With MACE-MPA-0 (machine-learned potential), we obtain for the (101) surface of tetragonal Ba2Rh in P4_2/mnm, no. 136 (7.7 Å film) a surface energy per unit area of 0.35 J m⁻². With rev-vdW-DF2, we obtain for the (110) surface of tetragonal AlMoTaTi in P4mm, no. 99 (11.5 Å film) (remark: doubtful: it includes the strain energy of another functional's geometry) a surface energy per unit area of 2.41 J m⁻². With DFT-HSE06, we obtain for the (110) surface of La6CN2 in P-1 (9.3 Å film) (remark: doubtful: it includes the strain energy of another functional's geometry) a surface energy per unit area of 0.74 J m⁻². With HISS+SOC, we obtain for the (100) surface of orthorhombic AlInO3 in Pnma, no. 62 (5.2 Å film) (remark: doubtful: it includes the strain energy of another functional's geometry) a surface energy per unit area of 1.47 J m⁻². Calculations on the (100) surface of tetragonal AsBaBiCu in P4/nmm, no. 129 (6.5 Å film) with vdW-DF2 (remark: doubtful: it includes the strain energy of another functional's geometry) yield a surface energy per unit area of 0.51 J m⁻². With mBEEF, we obtain for the (010) surface of orthorhombic Al3Cu2HfNiSc2 in Amm2, no. 38 (12.0 Å film) (remark: doubtful: it includes the strain energy of another functional's geometry) a surface energy per unit area of 1.72 J m⁻². Calculations on the (11-20) surface of Cs2KI3 in P-3m1 (7.9 Å film) with DFT-HSE06 yield a surface energy per unit area of 0.15 J m⁻². With PBEsol+D3, we obtain for the (11-20) surface of rhombohedral BrCsF6 in R-3m, no. 166 (11.5 Å film) (remark: doubtful: it includes the strain energy of another functional's geometry) a surface energy per unit area of 0.24 J m⁻². Calculations on the (100) surface of orthorhombic BPt2Rh in Pmmn, no. 59 (8.3 Å film) with DFT-HSE06 (remark: doubtful: it includes the strain energy of another functional's geometry) yield a surface energy per unit area of 2.01 J m⁻². With MEAM (force field), we obtain for the (100) surface of tetragonal Pt7Ti in I4/mmm, no. 139 (3.9 Å film) a surface energy per unit area of 2.53 J m⁻². Calculations on the (11-20) surface of trigonal Ca2RaSb2 in P-3m1, no. 164 (10.3 Å film) with DFT-HSE06 yield a surface energy per unit area of 0.59 J m⁻². Calculations on the (010) surface of orthorhombic AsBaCaCdP in Cmc2_1, no. 36 (8.6 Å film) with DFT-HSE06 (remark: doubtful: it includes the strain energy of another functional's geometry) yield a surface energy per unit area of 0.71 J m⁻².